At the DFT (PBEsol) level, the point defect Si_As (site 3 of 5) in Al2B4PAs5 [Cm] (1 in 15) shows a substitution energy of 0.30 eV.
At the r2SCAN meta-GGA level, C substituting for N (next to 6 Sc) in Sc6AlN7 [R-3] (1 in 14) shows a substitution energy of 4.20 eV.
At the MACE-MPA-0 (machine-learned potential) level, the point defect Ge_Ti in titanium dioxide-II (1 in 8) shows a substitution energy of 4.43 eV.
At the DFT (PBEsol) level, the point defect Ga_Zn in Y2ZnAl [Fm-3m] (1 in 8) shows a substitution energy of -0.57 eV.